Computed values

With transition-state theory on rev-vdW-DF2 on r²SCAN+rVV10 geometries, we obtain for an isolated Si atom on unsupported monolayer WS$_2$ (1H phase) with one upper-surface S vacancy (remark: not checked against measurements; bonds of the sheet break open; the atom probably desorbs more easily than it passes; assumes that the spin changes freely; rough, by a factor of ten or more; no tunnelling) a log₁₀ of the TST rate in s⁻¹ for crossing the sheet, starting where a guest arriving from above lands, 25 °C of -60.8 and a log₁₀ of the TST rate in s⁻¹ for crossing the sheet, starting where a guest arriving from above lands, 400 °C of -20.0.

Calculations on one Cl atom on free-standing monolayer H-phase WS$_2$ with the closest cross-face pair of S vacancies with transition-state theory on HSE06-D3(BJ) on r²SCAN+rVV10 geometries (remark: not checked against measurements; bonds of the sheet break open; the atom probably desorbs more easily than it passes; rough, by a factor of ten or more; no tunnelling) yield a log10 of the jump frequency in s⁻¹ from the landing site over the through-membrane barrier at 25 °C of -51.5 and a log10 of the jump frequency in s⁻¹ from the landing site over the through-membrane barrier at 400 °C of -15.8.

Calculations on an isolated H atom on unsupported monolayer WSe$_2$ (1H phase) with one upper-surface Se vacancy with transition-state theory on rev-vdW-DF2 on r²SCAN+rVV10 geometries (remark: not checked against measurements; the highest hop lies on one face, not in the crossing; rough, by a factor of ten or more; no tunnelling) yield a log₁₀ of the TST rate in s⁻¹ for crossing the sheet, starting where a guest arriving from above lands, 25 °C of -26.4 and a log₁₀ of the TST rate in s⁻¹ for crossing the sheet, starting where a guest arriving from above lands, 400 °C of -4.3.